Within GGA-PBE, the (110) surface of cubic BAs (space group F-43m) (15.3 Å film) is found to have an electron affinity of 4.8 eV.

Within vdW-DF2, a (0001)-oriented surface of Sc₂O₃ (scandium oxide) (space group R-3c) (7.1 Å thick film) is found to have an electron affinity of 3.8 eV.

A (10-10)-oriented surface of CoSe (cobalt selenide) (space group P6₃/mmc) (6.2 Å thick film) was studied in SevenNet-0 (machine-learned potential), where its surface energy equals 0.3 J/m2.

Within SevenNet-0 (machine-learned potential), gallium incorporated on the cadmium sublattice (Ga_{Cd}) in CdZnSeTe (space group R3m) (substitution level 1/7) is found to have a substitution energy of 0.2 eV.

A two-dimensional (2D) nanosheet of ordered AlSe₀.₅S₀.₅ was studied in GGA-PBEsol, where its electron affinity equals 4.1 eV.

Within GGA-PBEsol, Nb4CN2 (space group I-4m2) is found to have a lattice constant a of 4.379 Å and a lattice constant c of 8.693 Å.

Within GGA-PBEsol, a (100)-oriented surface of PdNiGeSi (space group Pmn2₁) (5.1 Å thick film) (remark: doubtful) is found to have a density of states within about 0.2 eV of the Fermi level of 0.429 states/eV per atom.

The (110) surface of L10 NiPt (space group P4/mmm) (7.7 Å film) was studied in GGA-PBE, where its density of states within about 0.2 eV of the Fermi level equals 1.626 states/eV per atom, its spin polarisation near the Fermi level equals -54.31 % and its largest spin moment on one atom equals 0.798 μB.

Within LDA, a (11-20)-oriented surface of Ru-Ir compound RuIr (space group P-6m2) (9.5 Å thick film) (remark: doubtful: it includes the strain energy of another functional's geometry) is found to have a surface energy of 3.9 J/m2.

The (0001) surface of alpha-quartz SiO2 (space group P3121) (5.5 Å film) was studied in LDA, where its calculated band gap equals 3.5 eV. As measured, bulk SiO2 (α-quartz, P3121) has a band gap of 8.9 eV.

Within r²SCAN, the (001) surface of α-PbO2-type SnO2 (space group Pbcn) (5.2 Å film) is found to have a mean distance to the nearest neighbour of 1.996 Å, a distance between the film's outermost nuclei of 4.315 Å and a shortest distance between two atoms of 1.967 Å.

Within PET-MAD-S 1.6+D3(BJ) (machine-learned potential), ordered In₀.₇₅Ga₀.₂₅P (space group P-43m) is found to have a shear modulus (Hill average) of 35.42 GPa, a Young's modulus (Hill average) of 90.98 GPa, an energy of mixing from InP and GaP in the F-43m structure of 17.47 meV/atom, a Poisson's ratio (Hill average) of 0.284, a Vickers hardness (empirical estimate) of 5.349 GPa and a longitudinal speed of sound in a polycrystal of 5.015 km/s.

A (100)-oriented surface of Pd-Ni compound PdNi₂ (space group Immm) (5.3 Å thick film) was studied in GGA-PBE, where its net magnetic moment equals 0.6 μB/atom.

TaNbP2 (space group Pc) was studied in r²SCAN, where its volume equals 16 Å³/atom.

Within PBE+D3(BJ), a two-dimensional (2D) nanosheet of PbSnO₂ (lead tin oxide) (space group P4/nmm) (N = 4 layers) is found to have an electron affinity of 3.9 eV.

ScAlO₃ (scandium aluminum oxide) (space group R-3c) was studied in GGA-PBE, where its density equals 4.104 g/cm³, its mean distance to the nearest neighbour equals 1.930 Å, its lattice constant a equals 5.165 Å, its lattice constant c equals 12.60 Å and its mean distance from Sc to its 3 nearest neighbours equals 2.042 Å. In the lab, ScAlO3 (perovskite, Pnma) shows a density of 4.28 g/cm³.

Within GGA-PBEsol, ordered Al₀.₅Ga₀.₅P (space group P-4m2) is found to have a volume of 20 Å³/atom.

A two-dimensional (2D) nanosheet of ordered ZrS₀.₅Se₁.₅ (space group Cm) (1L nanosheet) was studied in LDA (remark: doubtful: it includes the strain energy of another functional's geometry), where its formation energy equals -1.4 eV/atom.

Within r²SCAN, a neutral nitrogen vacancy (V_{N}) (next to 6 Hf) in ordered Hf₀.₇₅Zr₀.₂₅N (space group Pm-3m) (32-site supercell) is found to have a density of states within about 0.4 eV of the Fermi level of 0.301 states/eV per atom.

Within GGA-PBEsol, YSc₂InN₄ (yttrium scandium indium nitride) (space group C2/m) is found to have a lowest optical phonon at the zone centre (negative if imaginary) of 117.1 cm⁻¹.

A neutral Cl vacancy in α-MgCl2 (space group R-3m) (36-atom cell) was studied in LAK, where its net spin moment of the cell equals 1 μB and its largest spin moment on one atom equals 0.035 μB.

Within SevenNet-l3i5 (machine-learned potential), YLuTa₂O₈ (yttrium lutetium tantalum oxide) (space group P2) is found to have a formation energy of -3.3 eV/atom.

the Hf-Re compound HfRe₂ (space group P6₃/mmc) was studied in r²SCAN, where its density of states within about 0.4 eV of the Fermi level equals 0.774 states/eV per atom.

Within r²SCAN, a (001)-oriented surface of ordered Hf₀.₅Ti₀.₅O₂ (space group P2/c) (5.1 Å thick film) (remark: doubtful: it includes the strain energy of another functional's geometry) is found to have a surface energy of 1.2 J/m2.

Within rev-vdW-DF2, WMoS2Te2 (space group P3m1) is found to have a calculated widest gap near the Fermi level of 0.493 eV and a calculated gap between filled and empty levels of 0.493 eV.

Within LDA, a (110)-oriented surface of fcc Cu (8.7 Å thick film) is found to have a density of states within about 0.2 eV of the Fermi level of 0.278 states/eV per atom.

A (001)-oriented surface of bcc Fe (4.2 Å thick film) was studied in GGA-PBEsol, where its density of states within about 0.2 eV of the Fermi level equals 1.202 states/eV per atom, its spin polarisation near the Fermi level equals -64.98 % and its largest spin moment on one atom equals 2.880 μB.

A two-dimensional (2D) nanosheet of BiSb₃SeTe₅ (space group Cm) (N = 2 layers) was studied in PBE+D3(BJ), where its calculated smallest direct gap equals 0.393 eV.

Within LDA, a (101)-oriented surface of Zr₂Si (zirconium silicide) (space group I4/mcm) (4.1 Å thick film) is found to have a density of states within about 0.2 eV of the Fermi level of 1.064 states/eV per atom.

Within rVV10, NbWSe₂Te₂ (space group P-6m2) (remark: doubtful) is found to have a density of states within about 0.4 eV of the Fermi level of 0.512 states/eV per atom.

Within GGA-PBE, a (11-20)-oriented surface of WC-type NbN (5.9 Å thick film) is found to have a density of states within about 0.2 eV of the Fermi level of 0.647 states/eV per atom.

Within GGA-PBE, a (100)-oriented surface of VRuN (vanadium ruthenium nitride) (space group I-4m2) (4.0 Å thick film) is found to have a density of states within about 0.2 eV of the Fermi level of 0.925 states/eV per atom.